Simulation summary

compound & space group & case & method & remark & enthalpy difference with respect to the Cmce structure [meV per atom] \\
\hline
gray As & R-3m & at 2 GPa, started as R-3m & PBE+rVV10L & doubtful: it includes the strain energy of another functional's geometry & -46.86 \\